Simulation summary

PBE+D3(BJ) gives AlBNSb [P-6m2] (remark: doubtful) a D(E) averaged from about 0.4 eV below to about 0.4 eV above EF of 0.094 states/eV per atom.